First-principles data

V4Mo4Cr (I4/mmm), (110) surface plane, slab thickness = 6.4 Å | r²SCAN | average distance from each atom to its closest neighbor: 2.545 Å | film thickness (nucleus to nucleus): 4.177 Å | smallest interatomic separation: 2.466 Å
Mg2Pd6B (Fm-3m) | TASK | computed energy gap: 0.0 eV